Formula & System & Functional & Remark & Result \\
\hline
polar orthorhombic (Pca21) ZrO2 & (001) film at -3% biaxial strain, uniform polarization reversal through the tetragonal structure & RPA@r2SCAN on r2SCAN+rVV10 geometries & not checked against measurements & transition-state energy for polarization switching, relative to the initial polar state 48.0 meV per formula unit \\
Y-substituted wurtzite AlN (16.7% cation-site substitution) & (0001) film at +1% biaxial strain, one quasi-random Al40Y8N48 cell, lowest unconstrained path found for polarization reversal in 48 formula units & DFT-PBEsol & not checked against measurements & transition-state energy for polarization switching, relative to the initial polar state 60.4 meV per formula unit \\
polar orthorhombic (Pca21) ZrO2 with Y on 6.25% of the cation sites and compensating vacancies on 1.56% of the O sites, with the dopants filling adjacent cation planes in turn, normal to the polar phase's c axis & stress-free, Zr30Y2O63 cell, uniform polarization reversal through the tetragonal structure & DFT-PBEsol & not checked against measurements & transition-state energy for polarization switching, relative to the initial polar state 20.6 meV per formula unit; ΔE between final and initial polarization states, E$_{final}$ − E$_{initial}$, with dopants kept on their original sites 6.4 meV per formula unit \\
wurtzite AlN alloyed with Sc at 16.7% of cation sites, with Sc filling contiguous (0001) planes in turn & stress-free, Al40Sc8N48 cell, lowest unconstrained path found for polarization reversal in 48 formula units & DFT-PBEsol & not checked against measurements & transition-state energy for polarization switching, relative to the initial polar state 75.4 meV per formula unit \\
polar orthorhombic (Pca21) HfO2 with uncompensated vacancies on 1.56% of the O sites & (111) film at +2% biaxial strain, Hf32O63 cell, uniform polarization reversal with the polar and spacer layers swapping roles & DFT-PBEsol & not checked against measurements; another path to the same state is lower & transition-state energy for polarization switching, relative to the initial polar state 72.6 meV per formula unit \\
w-AlN with 8.33% La on the cation sublattice, ordered as complete columns parallel to c & stress-free, Al44La4N48 cell, uniform polarization reversal through the layered hexagonal structure & DFT (LDA) & not checked against measurements & transition-state energy for polarization switching, relative to the initial polar state 263.1 meV per formula unit; ΔE between final and initial polarization states, E$_{final}$ − E$_{initial}$, with dopants kept on their original sites 0.0 meV per formula unit; ferroelectric polarization P$_s$ along c, half of the total reversal 2P_s 131.0 μC/cm² \\
Lu-doped polar orthorhombic ZrO$_2$ (Pca2₁) with Lu on 12.5% of cation sites and charge-compensating vacancies on 3.12% of O sites & stress-free, one quasi-random Zr28Lu4O62 cell, lowest unconstrained path found for polarization reversal in 32 formula units & DFT-PBEsol & not checked against measurements & transition-state energy for polarization switching, relative to the initial polar state 6.3 meV per formula unit \\
polar orthorhombic (Pca21) ZrO2 with Co on 6.25% of the cation sites and compensating vacancies on 3.12% of the O sites & stress-free, one quasi-random Zr30Co2O62 cell, uniform polarization reversal through the tetragonal structure & r2SCAN+rVV10 & not checked against measurements; probably an upper bound & transition-state energy for polarization switching, relative to the initial polar state 23.5 meV per formula unit \\
B-substituted wurtzite AlN (4.17% cation-site substitution) & (0001) film at +1% biaxial strain, one quasi-random Al46B2N48 cell, uniform polarization reversal through the layered hexagonal structure & HSE06 on r2SCAN+rVV10 geometries & not checked against measurements & transition-state energy for polarization switching, relative to the initial polar state 355.1 meV per formula unit \\
Al-doped polar orthorhombic HfO$_2$ (Pca2₁) with Al on 6.25% of cation sites and charge-compensating vacancies on 1.56% of O sites & (111) film at +1% biaxial strain, one quasi-random Hf30Al2O63 cell, uniform polarization reversal through the tetragonal structure & DFT-PBEsol & not checked against measurements; the tetragonal structure is distorted & transition-state energy for polarization switching, relative to the initial polar state 57.2 meV per formula unit; ΔE between final and initial polarization states, E$_{final}$ − E$_{initial}$, with dopants kept on their original sites 37.2 meV per formula unit; ferroelectric polarization P$_s$ along c, half of the total reversal 2P_s 43.2 μC/cm² \\
polar orthorhombic (Pca21) Hf0.5Zr0.5O2 with Ce on 6.25% of the cation sites & (001) film at -1% biaxial strain, one quasi-random Hf15Zr15Ce2O64 cell, lowest unconstrained path found for polarization reversal in 32 formula units & DFT-r2SCAN & not checked against measurements & transition-state energy for polarization switching, relative to the initial polar state 36.6 meV per formula unit \\
Ba-doped polar orthorhombic HfO$_2$ (Pca2₁) with Ba on 3.12% of cation sites and charge-compensating vacancies on 1.56% of O sites & (001) film at 0% biaxial strain, one quasi-random Hf31BaO63 cell, lowest unconstrained path found for polarization reversal in 32 formula units & r2SCAN+rVV10 & not checked against measurements & transition-state energy for polarization switching, relative to the initial polar state 36.6 meV per formula unit \\